{"compound": "ordered Cd0.8Zn0.2O", "space_group": "R3m", "method": "AK13", "mean electron mass [m_e]": 0.20}
{"compound": "SnZr2", "space_group": "P4/nmm", "method": "GGA-PBEsol", "remark": "without LO-TO splitting", "top optical phonon [cm-1]": 239}
{"compound": "Sn2SrRb2Te4", "space_group": "C2/m", "method": "HSE", "calculated smallest direct gap [eV]": 1.106}
{"compound": "AlNa2H5", "space_group": "P4/mmm", "system": "(110) in-plane biaxial strain of +3.6%", "method": "EV93", "mean electron mass [m_e]": 0.48}